DFT results

When Ca4Si5Ge3 (R3m, no. 160) is calculated with AM05 (remark: doubtful: it includes the strain energy of another functional's geometry), the formation energy referenced to the R-3m phases of CaSi2 and CaGe2 is 12.33 meV per atom.